We ran LAK ΔSCF on r2SCAN geometries on a Ga atom (neighbours O at 1.87, 1.87, 1.95, 1.98 and 2.20 Å; nearest metal Ga at 2.89 Å; 2.14 Å from the defect) at an O vacancy (charge +2; the missing O was bonded to 2 In and 2 Ga; nearest metals Ga at 2.0 Å, Ga at 2.1 Å, In at 2.4 Å, In at 2.5 Å and Ga at 3.2 Å) in amorphous In-Ga oxide (In:Ga = 1:1) (remark: not checked against measurements; a learned potential made the glass; without the cell's charged background, about 0.2 eV higher per unit of positive charge) and found that its ΔBE(Ga 2p) relative to the Ga mean in the defect-free film is 0.12 eV.